First-principles data

Crystal, Space group, Case, Functional, Result
tetragonal Cu2SrSiS4, "I-42m, No. 121", -, r2SCAN+rVV10, bulk modulus B_0 69 GPa
monoclinic SnRh2As, "P2_1/m, No. 11", (0 0 1) surface, r2SCAN+rVV10, vacuum work function 4.5 eV
orthorhombic Sc3GeSe2, "Immm, No. 71", -, DFT (r2SCAN), bulk modulus B_0 84 GPa
orthorhombic Al2NiS3, "Cmc2_1, No. 36", -, DFT (r2SCAN), net magnetization 0.0 μB per atom
orthorhombic Hg2SiO4, "Fddd, No. 70", (0 0 1) surface, DFT (r2SCAN), surface energy σ 0.3 J m⁻²
hexagonal ReB, "P-6m2, No. 187", -, DFT (r2SCAN), volumetric mass density 15.47 g/cm3; cohesive energy per atom 7.18 eV per atom; Fermi-level density of states 0.263 per eV per atom
tetragonal V6Mg5Ca4O24, "I4_122, No. 98", (1 0 0) surface, DFT (r2SCAN), surface energy σ 1.1 J m⁻²
tetragonal Mn2AsTe, "I-42d, No. 122", -, DFT (r2SCAN), formation energy from the elements -0.3 eV per atom
tetragonal magnesium antimonate (MgSb2O6), "P4_2/mnm, No. 136", (1 1 0) surface, r2SCAN+rVV10, valence band maximum below the vacuum level 7.7 eV
Cr2Ti2O7, Pc, -, r2SCAN+U, G 102 GPa; Young's modulus (Y) 264 GPa
monoclinic ordered Cd0.25Zn0.75BeSe2, "Pm, No. 6", -, DFT (r2SCAN), V/N 20 Å³ per atom
hexagonal ordered W1.5Mo1.5C2, "P6_3cm, No. 185", ISPIN = 1, DFT (r2SCAN), formation energy from the elements 0.0 eV per atom
KPbCl3, Pnma, -, r2SCAN+rVV10, "calculated smallest direct band-gap energy E_g,dir 3.19 eV"
trigonal Mo3TiC4, "P-3m1, No. 164", (10-10) surface, DFT (r2SCAN), vacuum work function 4.0 eV
Mn3Al, I4/mmm, neutral Mn vacancy, DFT (r2SCAN), ΔM_tot per vacancy -1.94 μ_B
rhombohedral Mg17Ba2, "R-3m, No. 166", -, DFT (r2SCAN), G 22 GPa; Young's modulus (Y) 55 GPa